formula; symmetry; method; polycrystalline Poisson's ratio ν (Hill average); longitudinal wave velocity of the polycrystalline aggregate [km s⁻¹]; transverse sound velocity vt of the polycrystalline aggregate [km s⁻¹]; elastic Debye temperature θD [K]
Zn3CdTe4; P-43m; AM05; 0.300; 3.558; 1.901; 204.0